DFT results

Crystal, Space group, System, Theory, Remark, Result
NaLuTe2, R-3m, -, rSCAN, -, average electron effective mass 0.44 mₑ
Nb2MoO6, P-31m, P-31m order with 33% unlike pairs, r²SCAN-L, doubtful: it includes the strain energy of another functional's geometry, "E − E(P-31m order, 67% unlike pairs) -100.6 meV atom⁻¹"
Cs3PoF, Pm-3m, -, PET-MAD-S 1.6 (machine-learned potential), -, bulk modulus B 16 GPa
Fe4Ir3Ni, I4/mmm, -, PBEsol+DMFT, not the ground state, highest long-lived on-site d-electron moment in the paramagnetic (PM) phase 1.353 Bohr magnetons; max. instantaneous d moment 2.211 Bohr magnetons; quasiparticle mass enhancement 2.550